| Crystal | Space group | Case | Method | Result |
|---|---|---|---|---|
| TlNiInF6 | P312 | constrained to the TlNiGaF6 lattice | DD-RSH-CAM | magnetization M 0.22 Bohr magnetons per atom |
| ZrMoCN | R3m | under 6 GPa pressure | r2SCAN | mean density of states in a window of roughly ±0.2 eV centred on EF 0.355 states/eV per atom; average band velocity magnitude at EF 5.182 10⁵ m/s |